reaction HCHO* → HCO* + H* on Mo(110) with 1.1 toluene per nm² preadsorbed, periodic surface cell of 1.75 square nanometres by harmonic transition-state theory on RPBE//rev-vdW-DF2 → log10 of the forward rate coefficient in s⁻¹ at 200 °C 9.8, log10 of the forward rate coefficient in s⁻¹ at 300 °C 10.5, log10 of the forward rate coefficient in s⁻¹ at 400 °C 10.9, log10 of the reverse rate coefficient in s⁻¹ per surface site at 300 °C, for unit coverages of the reacting species 5.8
elementary step Si(CH3)3(OC(CH3)(CHC(CH3)(O)))* → Si(CH3)3* + acac* over Co(0001), acac: acetylacetonate by harmonic transition-state theory on optB88-vdW//rev-vdW-DF2 (remark: the same calculation in rev-vdW-DF2 missed its lab check on barriers) → log10 of the forward rate coefficient in s⁻¹ at 200 °C 0.2, log10 of the forward rate coefficient in s⁻¹ at 300 °C 2.2, log10 of the forward rate coefficient in s⁻¹ at 400 °C 3.7, log10 of the reverse rate coefficient in s⁻¹ per surface site at 300 °C, for unit coverages of the reacting species 3.0, log10 of the probability of reaction per surface impingement from the gas at 300 °C -1.3
CO2* dissociation to CO* + O* over O-precovered (12.1 nm⁻²), Si-terminated tetragonal MoSi2(112), periodic surface cell of 1.24 square nanometres by harmonic transition-state theory on RPBE//rev-vdW-DF2 (remark: the surface itself rearranges; the layer rearranges into a higher form than its reference, and a lower one may exist; the layer has a lower arrangement that the search missed; the barrier may be too high, as the path starts above the reactants' lowest state; may include a further rebuilding of the surface; the reactant is unbound in this method, so this means little) → log10 of the forward rate coefficient in s⁻¹ at 200 °C 6.6, log10 of the forward rate coefficient in s⁻¹ at 300 °C 8.2, log10 of the forward rate coefficient in s⁻¹ at 400 °C 9.4
reaction Al(CH3CH(CH2)CH3)2(MeCp)* → Al(CH3CH(CH2)CH3)2* + (MeCp)* on Al-terminated D023-ZrAl3(110) by harmonic transition-state theory on RPBE//rev-vdW-DF2 (remark: the reactant is unbound in this method, so this means little) → log10 of the forward rate coefficient in s⁻¹ at 200 °C 13.0, log10 of the forward rate coefficient in s⁻¹ at 300 °C 13.1, log10 of the forward rate coefficient in s⁻¹ at 400 °C 13.1
Zn(C2H5)2* → Zn(C2H5)* + C2H5* on iridium(111) with a preadsorbed acac layer of 3.1 acac per nm², 1.61 nm² cell, acac: acetylacetonate by harmonic transition-state theory on rev-vdW-DF2 (remark: this method missed its lab check on clean surfaces' barriers; it may split as it lands; the layer has a lower arrangement that the search missed; the layer rearranges into a higher form than its reference, and a lower one may exist; the search may have missed a lower arrangement of the layer; getting through the layer probably has a higher barrier; may be too fast, as any rise to the separated fragments isn't counted) → log10 of the forward rate coefficient in s⁻¹ at 200 °C 5.2, log10 of the forward rate coefficient in s⁻¹ at 300 °C 6.1, log10 of the forward rate coefficient in s⁻¹ at 400 °C 6.7
reaction Ni(iPr-dad)2* → Ni(iPr-dad)* + iPr-dad* on Ni/Si-terminated NiSi(111) precovered with 7.8 Ni per nm², 1.54 nm² cell, iPr-dad: 1,4-diisopropyl-1,4-diazabutadiene by harmonic transition-state theory on optB88-vdW//rev-vdW-DF2 (remark: the same calculation in rev-vdW-DF2 missed its lab check on clean surfaces' barriers; DFT didn't follow the whole path; may be too fast, as any rise to the separated fragments isn't counted) → log10 of the forward rate coefficient in s⁻¹ at 200 °C 1.8, log10 of the forward rate coefficient in s⁻¹ at 300 °C 4.0, log10 of the forward rate coefficient in s⁻¹ at 400 °C 5.5, log10 of the probability of reaction per surface impingement from the gas at 300 °C 0.0
Co(CO)3(NO)* → Co(CO)3* + NO* over CoAl(110) terminated by Al and Co, CH3CH(CH2)CH3 precoverage 2.2 nm⁻², periodic surface cell of 0.91 square nanometres by harmonic transition-state theory on optB88-vdW//rev-vdW-DF2 (remark: the same calculation in rev-vdW-DF2 missed its lab check on clean surfaces' barriers; an adsorbed state may be short-lived; it may split as it lands; the layer rearranges into a higher form than its reference, and a lower one may exist; the barrier may be far too high, as the top wasn't joined to the reactant; no saddle, as the path falls straight to the products; may be too fast, as any rise to the separated fragments isn't counted) → log10 of the forward rate coefficient in s⁻¹ at 200 °C 8.2, log10 of the forward rate coefficient in s⁻¹ at 300 °C 8.9, log10 of the forward rate coefficient in s⁻¹ at 400 °C 9.4
reaction SiH3CH3* → CH3* + SiH3* on Si-terminated PtSi(011) (axes b < a < c) precovered with 15.8 Si per nm², periodic surface cell of 1.58 square nanometres by harmonic transition-state theory on optB88-vdW//rev-vdW-DF2 (remark: the same calculation in rev-vdW-DF2 missed its lab check on clean surfaces' barriers; the search may have missed a lower arrangement of the layer) → log10 of the forward rate coefficient in s⁻¹ at 200 °C -7.6, log10 of the forward rate coefficient in s⁻¹ at 300 °C -4.2, log10 of the forward rate coefficient in s⁻¹ at 400 °C -1.8, log10 of the probability of reaction per surface impingement from the gas at 300 °C -15.7
reaction Cu(Me-amd)* + H* → Cu* + HMe-amd* on Al-terminated θ-CuAl2(001) precovered with 16.4 H per nm², 1.46 nm² cell, HMe-amd: N,N'-dimethylacetamidine, Me-amd: N,N'-dimethylacetamidinate by harmonic transition-state theory on optB88-vdW//rev-vdW-DF2 (remark: the same calculation in rev-vdW-DF2 missed its lab check on clean surfaces' barriers; the surface itself rearranges; the layer rearranges into a higher form than its reference, and a lower one may exist; an adsorbed state may be short-lived; it may split as it lands; the barrier may be too high, as the path starts above the reactants' lowest state; the search may have missed a lower arrangement of the layer; may include a further rebuilding of the surface; a lower path, on which other bonds change too, may exist; the barrier may be too low, as DFT didn't follow the whole path; DFT didn't follow the whole path; may be too fast, as any rise to the separated fragments isn't counted) → log10 of the forward rate constant in s⁻¹ at 200 °C, per site at unit coverages -14.3, log10 of the forward rate constant in s⁻¹ at 300 °C, per site at unit coverages -9.4, log10 of the forward rate constant in s⁻¹ at 400 °C, per site at unit coverages -6.0
reaction Ni(CH2CHCH2)(Cp)* → Ni(Cp)* + CH2CHCH2* on Ni-terminated δ-Ni2Si(100) (axes b < a < c) precovered with 2.9 N(CH3)2 per nm², periodic surface cell of 1.05 square nanometres by harmonic transition-state theory on RPBE//rev-vdW-DF2 (remark: the layer rearranges into a higher form than its reference, and a lower one may exist; an adsorbate's ring lies on the surface, and has nearly left its metal; the surface itself rearranges; may be too fast, as any rise to the separated fragments isn't counted; the reactant is unbound in this method, so this means little) → log10 of the forward rate coefficient in s⁻¹ at 200 °C 5.2, log10 of the forward rate coefficient in s⁻¹ at 300 °C 6.7, log10 of the forward rate coefficient in s⁻¹ at 400 °C 7.7
BH2OC(CH3)(CHC(CH3)(O))* → acac* + BH2* on Ru(10-11), acac: acetylacetonate by harmonic transition-state theory on r2SCAN+rVV10//rev-vdW-DF2 (remark: the same calculation in rev-vdW-DF2 missed its lab check on barriers; a lower, chelated state may have been missed) → log10 of the forward rate coefficient in s⁻¹ at 200 °C 4.4, log10 of the forward rate coefficient in s⁻¹ at 300 °C 5.8, log10 of the forward rate coefficient in s⁻¹ at 400 °C 6.9
reaction Rh(acac)(cod)* → Rh(cyclo[CH2CH2CHCHCH2CHCHCH])(acac)* + H* on Rh(111) precovered with 5.1 O per nm², 1.57 nm² cell, acac: acetylacetonate, cod: 1,5-cyclooctadiene by harmonic transition-state theory on r2SCAN+rVV10//rev-vdW-DF2 (remark: the same calculation in rev-vdW-DF2 missed its lab check on clean surfaces' barriers; the slab's lower magnetic state isn't used; may be too fast, as any rise to the separated fragments isn't counted) → log10 of the forward rate coefficient in s⁻¹ at 200 °C 5.2, log10 of the forward rate coefficient in s⁻¹ at 300 °C 6.5, log10 of the forward rate coefficient in s⁻¹ at 400 °C 7.4
reaction Hf(MeCp)2(NH2)* → Hf(MeCp)2(NH)* + H* on Hf/N-terminated HfN(100) by harmonic transition-state theory on r2SCAN+rVV10//rev-vdW-DF2 (remark: the same calculation in rev-vdW-DF2 missed its lab check on barriers) → log10 of the forward rate coefficient in s⁻¹ at 200 °C 0.4, log10 of the forward rate coefficient in s⁻¹ at 300 °C 2.7, log10 of the forward rate coefficient in s⁻¹ at 400 °C 4.3
reaction Al(Me-amd)I* → Al(Me-amd)* + I* on Al/Cu-terminated η2-CuAl(001) (axes b < c < a), Me-amd: N,N'-dimethylacetamidinate by harmonic transition-state theory on r2SCAN+rVV10//rev-vdW-DF2 (remark: the same calculation in rev-vdW-DF2 missed its lab check on barriers; the saddle has no imaginary mode on a rigid slab) → log10 of the forward rate coefficient in s⁻¹ at 200 °C 4.2, log10 of the forward rate coefficient in s⁻¹ at 300 °C 5.6, log10 of the forward rate coefficient in s⁻¹ at 400 °C 6.7, log10 of the reverse rate coefficient in s⁻¹ per surface site at 300 °C, for unit coverages of the reacting species 12.2
the reaction Ni(CH3N(CH3)CH2C(CH3)O)(dmap)* → Ni(dmap)* + CH3N(CH3)CH2C(CH3)O* on Al-terminated Ni2Al3(10-11), dmap: 1-dimethylamino-2-propoxide by harmonic transition-state theory on r2SCAN+rVV10//rev-vdW-DF2 (remark: the same calculation in rev-vdW-DF2 missed its lab check on barriers; a bond is so stretched that an adsorbate may be little more than its pieces) → log10 of the forward rate coefficient in s⁻¹ at 200 °C 4.4, log10 of the forward rate coefficient in s⁻¹ at 300 °C 6.1, log10 of the forward rate coefficient in s⁻¹ at 400 °C 7.3
reaction Hf(N(CH3)2)3(Cp)* + H* → Hf(N(CH3)2)2(Cp)* + HN(CH3)2* on Si-terminated HfSi(210) (axes b < c < a) by harmonic transition-state theory on RPBE//rev-vdW-DF2 (remark: only an estimate, as no saddle converged) → log10 of the forward rate constant in s⁻¹ at 200 °C, per site at unit coverages -7.4, log10 of the forward rate constant in s⁻¹ at 300 °C, per site at unit coverages -4.0, log10 of the forward rate constant in s⁻¹ at 400 °C, per site at unit coverages -1.7, log10 of the reverse rate coefficient in s⁻¹ per surface site at 300 °C, for unit coverages of the reacting species -15.6
the reaction SiH2I2* → SiH2I* + I* on Si-terminated NbSi2(10-12) precovered with 7.8 CH3O per nm², 1.53 nm² cell by harmonic transition-state theory on RPBE//rev-vdW-DF2 (remark: the surface itself rearranges; it may split as it lands; the saddle has no imaginary mode on a rigid slab; the layer rearranges into a higher form than its reference, and a lower one may exist; the reactant is unbound in this method, so this means little) → log10 of the forward rate coefficient in s⁻¹ at 200 °C -41.4, log10 of the forward rate coefficient in s⁻¹ at 300 °C -32.2, log10 of the forward rate coefficient in s⁻¹ at 400 °C -25.8
reaction Ni(CH2CHCH2)(Cp)* → Ni(CH2CHCH)(Cp)* + H* on Si-terminated NiSi2(111) precovered with 15.6 Ni per nm², periodic surface cell of 1.15 square nanometres by harmonic transition-state theory on optB88-vdW//rev-vdW-DF2 (remark: the same calculation in rev-vdW-DF2 missed its lab check on clean surfaces' barriers; may be too fast, as any rise to the separated fragments isn't counted) → log10 of the forward rate coefficient in s⁻¹ at 200 °C 1.8, log10 of the forward rate coefficient in s⁻¹ at 300 °C 3.8, log10 of the forward rate coefficient in s⁻¹ at 400 °C 5.1, log10 of the probability of reaction per surface impingement from the gas at 300 °C 0.0
reaction TiCpCl3* → TiCl3* + (Cp)* on Al-terminated γ-TiAl(110) precovered with 5.8 C2H5 per nm², periodic surface cell of 1.37 square nanometres by harmonic transition-state theory on RPBE//rev-vdW-DF2 (remark: the surface itself rearranges; the layer rearranges into a higher form than its reference, and a lower one may exist; may include a further rebuilding of the surface; only an estimate, as no saddle converged; may be too fast, as any rise to the separated fragments isn't counted; the reactant is unbound in this method, so this means little) → log10 of the forward rate coefficient in s⁻¹ at 200 °C -45.4, log10 of the forward rate coefficient in s⁻¹ at 300 °C -35.3, log10 of the forward rate coefficient in s⁻¹ at 400 °C -28.2
the reaction Ti(CH3)Cl3* → Ti(CH2)Cl3* + H* on Si/Ti-terminated Ti5Si3(0001) by harmonic transition-state theory on rev-vdW-DF2 (remark: this method missed its lab check on barriers; the program warned about an electronic state; it probably has a faster way to split) → log10 of the forward rate coefficient in s⁻¹ at 200 °C 9.8, log10 of the forward rate coefficient in s⁻¹ at 300 °C 10.2, log10 of the forward rate coefficient in s⁻¹ at 400 °C 10.5, log10 of the reverse rate coefficient in s⁻¹ per surface site at 300 °C, for unit coverages of the reacting species -1.5, log10 of the probability of reaction per surface impingement from the gas at 300 °C 0.0
*SiH3N(CH3)2 decomposition to *N(CH3)2 + *SiH3 over the Si-terminated (110) facet of Mo3Si already covered by 5.9 I adatoms per nm², periodic surface cell of 1.35 square nanometres by harmonic transition-state theory on rev-vdW-DF2 (remark: this method missed its lab check on clean surfaces' barriers; the layer rearranges into a higher form than its reference, and a lower one may exist; may be too fast, as any rise to the separated fragments isn't counted) → log10 of the forward rate coefficient in s⁻¹ at 200 °C -13.6, log10 of the forward rate coefficient in s⁻¹ at 300 °C -9.5, log10 of the forward rate coefficient in s⁻¹ at 400 °C -6.7, base-10 logarithm of the reaction probability per incident gas molecule at 300 °C, if not blocked by the layer -22.7
the reaction AlH3(N(CH3)3)* → AlH2(N(CH3)3)* + H* on Al-terminated Al3Ti(110) precovered with 7.1 CH3 per nm², 1.4 nm² cell by harmonic transition-state theory on r2SCAN+rVV10//rev-vdW-DF2 (remark: the same calculation in rev-vdW-DF2 missed its lab check on clean surfaces' barriers; an adsorbed state may be short-lived; the layer has a lower arrangement that the search missed; the layer rearranges into a higher form than its reference, and a lower one may exist; the search may have missed a lower arrangement of the layer; the layer is metastable; may be too fast, as any rise to the separated fragments isn't counted) → log10 of the forward rate coefficient in s⁻¹ at 200 °C 9.3, log10 of the forward rate coefficient in s⁻¹ at 300 °C 9.9, log10 of the forward rate coefficient in s⁻¹ at 400 °C 10.4
*Co(CH2CHCH2)(CO)3 decomposition to *Co(CO)3 + *CH2CHCH2 over the Si-terminated (111) facet of CoSi2 already covered by 8.1 Cl adatoms per nm², periodic surface cell of 1.49 square nanometres by harmonic transition-state theory on optB88-vdW//rev-vdW-DF2 (remark: the same calculation in rev-vdW-DF2 missed its lab check on clean surfaces' barriers; the surface itself rearranges; a lower path may have been missed; may be too fast, as any rise to the separated fragments isn't counted) → log10 of the forward rate coefficient in s⁻¹ at 200 °C -10.1, log10 of the forward rate coefficient in s⁻¹ at 300 °C -6.0, log10 of the forward rate coefficient in s⁻¹ at 400 °C -3.1, base-10 logarithm of the reaction probability per incident gas molecule at 300 °C, if not blocked by the layer -18.4
reaction AlH(Me-amd)* → AlH* + Me-amd* on Al-terminated NiAl(100), Me-amd: N,N'-dimethylacetamidinate by harmonic transition-state theory on r2SCAN+rVV10//rev-vdW-DF2 (remark: the same calculation in rev-vdW-DF2 missed its lab check on barriers) → log10 of the forward rate coefficient in s⁻¹ at 200 °C 6.0, log10 of the forward rate coefficient in s⁻¹ at 300 °C 7.4, log10 of the forward rate coefficient in s⁻¹ at 400 °C 8.4, log10 of the reverse rate coefficient in s⁻¹ per surface site at 300 °C, for unit coverages of the reacting species 5.0